Computed values

At the PBEsol ΔSCF on r2SCAN+rVV10 geometries level, a C atom (bonded to 2 H, C and Al; one of 3 alike) of intact adsorbed AlEt3 on hydroxylated α-Al$_2$O$_3$ (0001) facet with bridge-bonded OH at a surface concentration of 15.3/nm² (adsorbate coverage of 0.73 per nm²) (remark: its lab check passed, but had no case like this) shows a core-level C 1s binding energy (from the vacuum level of the adsorbate-free surface, calibrated to one measured line) of 287.69 eV. According to ωB97M-V//PBE0-D3(BJ), the gas-phase reaction Al(CH2CHCH2)(N(CH3)2)2 → Al(CH2CHCH)(N(CH3)2) + HN(CH3)2 (remark: this method missed its lab check on main-group barriers; the saddle lies below the separated products) has an activation enthalpy at 298 K (one step) of 153.2 kJ/mol. According to optB88-vdW//rev-vdW-DF2, CNH$_2$ on Al/Sc-terminated Al$_3$Sc(111) (remark: the same calculation in rev-vdW-DF2 missed its lab check) has a formation energy (against CH4(g), NH3(g) and H2(g)) of 1.49 eV. At the HSE06 on r2SCAN geometries level, an In atom (bonded to 6 O; 3.68 Å from the defect) at an O vacancy holding one H (charge -1; as H on metal; the missing O was bonded to 1 In, 1 Ga and 2 Zn; nearest metals Zn at 2.1 Å, In at 2.3 Å, Zn at 2.3 Å, Ga at 2.5 Å and Ga at 3.4 Å) in a-In–Ga–Zn–O with cation ratio In:Ga:Zn = 1:1:2 (remark: such values missed their lab check, which had only other elements; a learned potential made the glass; metals trap two of the electrons, and in HSE06 such forms are almost never as stable as charge +1; includes a lasting rearrangement of the glass) shows a quadrupole coupling C_Q of ¹¹⁵In of 193 MHz. At the ωB97M-V/SMD//B3LYP-D4 with no outer waters level, [TeO(HO$_2$)$_3$(OH)$_2$]- in aqueous media (octahedral, singlet, ligand bound by 3 O, protonated at O ×3; ligand, in any protonation state: peroxide) shows a HOMO energy of -9.778 eV, a LUMO energy (may be a diffuse state) of -0.621 eV, a continuum solvation energy of -305.9 kJ/mol and a dipole moment (about the center of mass) of 10.37 D. According to ωB97X-D3(BJ), gaseous IrO2Cl2⁻ (singlet, anion of: dichlorodioxoiridium) has a zero-point energy of 0.222 eV, a lowest harmonic wavenumber of 85 cm-1 and a highest harmonic wavenumber of 1074 cm-1. According to harmonic transition-state theory on RPBE//rev-vdW-DF2, the reaction SiHCl* → SiH* + Cl* on Si-terminated HfSi(210) (axes b < c < a) has a log10 of the forward rate constant in s⁻¹ (200 °C) of 11.1, a log10 of the forward rate constant in s⁻¹ (300 °C) of 11.4, a log10 of the forward rate constant in s⁻¹ (400 °C) of 11.5 and a log10 of the backward rate constant in s⁻¹ (300 °C, per site at unit coverages) of 9.4. According to HSE06 hybrid DFT, an As dopant on a Sn site (As$_{Sn}$) in rutile SnO$_2$ (space group P4$_2$/mnm) (lowest formation energy configuration for each q) (remark: not checked against measurements) has a lowest principal value of the elastic dipole (positive if it expands the crystal) (charge +1, Fermi level at the valence band top) of -17.7 eV, a middle principal value of the elastic dipole (positive if it expands the crystal) (charge +1, Fermi level at the valence band top) of -16.2 eV and a highest principal value of the elastic dipole (positive if it expands the crystal) (charge +1, Fermi level at the valence band top) of -9.2 eV.